Within AM05, ordered BaZr₀.₅Ti₀.₅O₃ [Fm3̄m] (+1.5% uniaxial strain along [110]) is found to have a hole conductivity effective mass (directional harmonic mean) of 1.165 mₑ.
In the lab, CdTe (F-43m) shows a hole mass of 0.72 m_e and a melting point of 1365 K (sphalerite). zinc-blende CdTe was studied in r2SCAN meta-GGA, where its hole conductivity effective mass (directional harmonic mean) equals 0.206 mₑ and its melting point equals 1275 K.
SrCaSn2O6 [Fm-3m] was studied in rSCAN (remark: doubtful), where its hole conductivity effective mass (directional harmonic mean) equals 1.029 mₑ.
ordered Sn₀.₂₅Ge₀.₂₅Si₀.₅O₂ [C2] (-0.8% uniaxial strain along [100]) was studied in r2SCAN+rVV10, where its hole conductivity effective mass (directional harmonic mean) equals 2.974 mₑ, its energy difference ΔE with respect to the unstrained lattice equals 0.170 meV per atom and its uniaxial tensile stress (negative in compression) equals -0.219 GPa.